Eu1 O8 Os2 Tl1 (space group No. 15) by HSE => theoretical E_g^dir 0.38 eV
cubic perovskite barium ruthenate by r²SCAN => reflectivity for light of wavelength 450 nm 24 %, reflectivity for light of wavelength 550 nm 14 %, reflectivity for light of wavelength 633 nm 9 %, reflectivity for light of wavelength 650 nm 8 %
Sb1 Si1 V6 (space group No. 200) by r²SCAN => average Bader volume of V 11.8 Å3, average Bader volume of Si 17.9 Å3, average Bader volume of Sb 22.0 Å3
V2GaN (space group R-3m) by r²SCAN => V 3d projected DOS at the Fermi level (states/eV per V atom) 1.06, Ga 4s projected DOS at the Fermi level (states/eV per Ga atom) 0.045, Ga 4p projected DOS at the Fermi level (states/eV per Ga atom) 0.16, N 2p projected DOS at the Fermi level (states/eV per N atom) 0.079